First-principles data

Calculations on a free-standing (110) film of 7 cation layers cut from zinc blende (F-43m) AlN (indexed on a 4.4 × 4.4 × 4.4 Å cell, bare) with r2SCAN+rVV10 (remark: not checked against measurements) yield a tensile (+) or compressive (−) surface stress along the cell's 3.08 Å axis of -1.91 N/m, a surface stress τ transverse to the 3.08 Å unit-cell edge (τ > 0 tensile) of 0.10 N/m and an absolute value of the shear surface stress τxy with x parallel to the 3.08 Å lattice vector of 0.01 N/m.